crystal & case & method & total intrinsic atomic orbital (IAO) charge on the outer waters [e] \\
\hline
aqueous [RuI(H2O)5]⁺ & octahedral, singlet & ωB97M-V/SMD//B3LYP-D4 with 12 explicit outer waters & 0.44 \\
aqueous species Pd(SO$_{4}$)$_{2}$(H$_{2}$O)$_{2}$²⁻ & square planar, singlet, ligand bound by 2 sulfuryl O; ligand, in any protonation state: sulfate & ωB97M-V/SMD//B3LYP-D4 with 12 explicit outer waters & -0.27 \\
uncharged aqueous species [Mo(H$_{3}$SiO$_{4}$)(OH)$_{3}$(H$_{2}$O)] & trigonal bipyramidal, triplet, ligand bound by 1 O, protonated at O ×3; ligand, in any protonation state: silicate & ωB97M-V/SMD//B3LYP-D4 with 12 explicit outer waters & 0.20 \\
[Pb(C$_{3}$H$_{4}$N$_{2}$)$_{2}$(H$_{2}$O)$_{4}$]²⁺(aq) & pentagonal pyramidal, singlet, ligand bound by 2 ring N, protonated at ring N ×2; ligand, in any protonation state: pyrazole & ωB97M-V/SMD//B3LYP-D4 with 12 explicit outer waters & 0.45 \\
uncharged aqueous species [VO(C$_{4}$H$_{4}$O$_{6}$)(H$_{2}$O)$_{3}$] & octahedral, doublet, ligand bound by 1 alcohol O and 1 carboxyl O, protonated at alcohol O and carboxyl O; ligand, in any protonation state: L-tartrate & ωB97M-V/SMD//B3LYP-D4 with 12 explicit outer waters & 0.19 \\
[La(NH$_{2}$OH)(OH)(H$_{2}$O)$_{6}$]²⁺(aq) & square antiprismatic, singlet, ligand bound by 1 amine N, protonated at O on N; ligand, in any protonation state: hydroxylamine & ωB97M-V/SMD//B3LYP-D4 with 12 explicit outer waters & 0.28 \\
aqueous species AsO$_{3}$(C$_{6}$H$_{5}$O$_{2}$)²⁻ & tetrahedral, singlet, ligand bound by 1 phenolic O, protonated at phenolic O; ligand, in any protonation state: catecholate & ωB97M-V/SMD//B3LYP-D4 with 12 explicit outer waters & -0.61 \\
uncharged aqueous species [Ru(C$_{2}$H$_{4}$NO$_{2}$)(OH)(H$_{2}$O)$_{3}$] & octahedral, singlet, ligand bound by 1 amine N and 1 carboxyl O; ligand, in any protonation state: glycinate & ωB97M-V/SMD//B3LYP-D4 with 12 explicit outer waters & -0.13 \\